Computed values

With PBEsol, we obtain for the band of the Si-O stretch of O bonded to Hf and Si (mixed with the Hf-O stretch of O bonded to Hf and Si; motion of the slab's own bonds; one mode per cell) at the reacting site before the step O-H* + O-HfBr3* → (O)2HfBr2* + HBr (earlier: HfBr4 binds at O-H and loses Br as HBr) on amorphous SiO2 slab bearing 4.1 OH per square nanometer of surface (in-plane cell area of 1.5 nm²) (remark: such values missed their lab check in r2SCAN+rVV10; one small patch, and a learned potential made the glass) a harmonic wavenumber of 1052 cm-1.